Computed values

Zr3NiPdCuAl3 [P-6, #174] by DFT-PBEsol → K_0 142 GPa
NbAl [Cmmm, #65] by DFT-PBEsol → K_0 155 GPa
TiAg2 [P6/mmm, #191] by PET-OMat-S (machine-learned potential) → K_0 106 GPa
ScLaSi2 [Amm2, #38] by PET-OMat-S (machine-learned potential) → K_0 75 GPa